compound & case & functional & remark & result \\
\hline
Bi-doped polar orthorhombic ZrO$_2$ (Pca2₁) with Bi on 6.25% of cation sites and charge-compensating vacancies on 1.56% of O sites & relaxed lattice parameters and positions (zero stress), one Zr$_{30}$Bi$_2$O$_{63}$ SQS, no configurational averaging & DFT (LDA) & not checked against measurements & computed band gap (counting any defect levels) 2.46 eV \\
hydrogen interstitial close to the amorphous HfO$_2$/amorphous InGaZn$_4$O$_7$ interface & within amorphous HfO$_2$, 4.7 Å off interface 1, attached to 1 O in charge state q = +1, to 3 Hf in charge state q = -1 & hybrid DFT (HSE06) & one site in one model; one charge is only metastable; this method missed its lab check; includes rebonding & vertical level above valence band of amorphous InGaZn4O7 (charge 0 to +1) 0.64 eV; relaxation energy after the vertical transition (charge 0 to +1) 6.09 eV; mass-weighted displacement ΔQ between the charge states (+1/0) 17.7 amu^½ Å \\
cyclo[CH(SiH$_3$)CHCHCHCH] adsorbate on the Si-terminated (110) surface of Mo$_3$Si & - & detailed balance with unit sticking on optB88-vdW//rev-vdW-DF2 & the same calculation in rev-vdW-DF2 missed its lab check on binding energies & log10 of the desorption rate constant in s⁻¹ (200 °C) -0.3; log10 of the desorption rate constant in s⁻¹ (300 °C) 3.1; log10 of the desorption rate constant in s⁻¹ (400 °C) 5.5 \\
amorphous oxide with a metal composition of In:Ga:Zn = 4:2:3 & O atom (neighbours Zn at 2.00 Å (which has 4 O), Zn at 2.04 Å (4 O), Zn at 2.05 Å (4 O), In at 2.11 Å (4 O)), no defects, quench #4 & DFT (r2SCAN) & not checked against measurements; a learned potential made the glass & initial-state O 1s binding-energy shift (relative to its element's mean in the defect-free film) 0.32 eV \\
gaseous PbF⁻ & triplet, anion of: lead monofluoride & ωB97M-V//ωB97X-D3(BJ) & the singlet is spin-contaminated, so the true gap is probably about twice this & electronic energy of the singlet relative to the triplet 0.18 eV \\
hydroxylated α-quartz SiO$_2$(0001) (9.7 geminal OH/nm²) & N atom (in C8H26N4Sn; bonded to 2 C and Sn; one of 2 alike) of reacted Sn(NMe2)4 (turned into C8H26N4Sn (with H2 from the slab, on O)), θ = 0.70 nm⁻² & HSE06 ΔSCF on r²SCAN+rVV10 geometries & its lab check passed, but had no case like this; other products may be lower & core-level N 1s binding energy (from the vacuum level of the adsorbate-free surface, calibrated to one measured line) 404.26 eV \\
Σ83 (735)[11-2] symmetric tilt grain boundary in CsCl-type RhAl & - & PBEsol + Landauer transport & the same calculation in r2SCAN missed its lab check on pure metals' clean boundaries & specific resistance 3.19 fΩ m²; mean electron reflection probability 58.0 %; Landauer conductance per area 0.1818 ×10¹⁵ S/m² \\
Si(111) with a monolayer of H (one on each outermost Si atom) & etch step (*Si)3Si• + HBr(g) → (*Si)3SiBr + H(g) (the dangling bond taking Br from HBr), 1.15 nm² surface cell & HSE06-D3(BJ)//r²SCAN+rVV10 & its k-points omit Γ, so the gap may be too wide & computed gap of the thin slab with its surface states (before the step) 1.49 eV; highest occupied level of the slab (before the step, relative to vacuum) -5.30 eV; lowest unoccupied level of the slab (before the step, relative to vacuum) -3.80 eV; computed gap of the thin slab with its surface states (at the transition state) 1.80 eV; computed gap of the thin slab with its surface states (after the step, with any gaseous product gone) 1.85 eV; highest occupied level of the slab (after the step, with any gaseous product gone, relative to vacuum) -5.50 eV \\